HfZrO4 in P-4m2, -0.75% biaxial strain in the (001) plane
functional: PET-OMat-S (machine-learned potential)
E_strained − E_unstrained: 2.235 meV per atom
mean biaxial stress (tension positive): -4.220 GPa

Ga₂AlAs₃ in Imm2, No. 44, +1.5% biaxial strain in the (001) plane
functional: PBEsol
lowest q = 0 optical phonon frequency ν_opt (minus sign if imaginary): 75.68 cm^-1